PBEsol run on Si: the Si(001) surface with 1 B, 1 Cl and 3 H added, and 1 Si removed, structure 5e988c finished: relative energy (starting structure = 0) = -0.25 eV